Computed values

According to r2SCAN, Ta substituting for W in CuWO4 (P21/c) (1 in 4) (remark: not the ground state) has a lattice constant a of 5.418 Å, a lattice constant b of 4.635 Å, a lattice constant c of 5.613 Å, a mean distance from the doped site to its 6 nearest neighbours of 1.989 Å and a change in volume per atom of -0.648 %.
At the rVV10 level, HfZr2TiTe8 (#10) (remark: without LO-TO splitting) shows a highest zone-center phonon of 213 cm-1.